Crystal  Symmetry  Case  Functional  VBM depth below vacuum [eV]  expt.
wurtzite AlSb(10-10) surface  P6_3mc, hexagonal  3.8 Å slab  SCAN  5.4  AlSb (F-43m): ionisation energy = 5.2 eV
InGaAlAs3(100) surface  Imm2, orthorhombic  4.2 Å slab  DFT (PBE)  5.2  -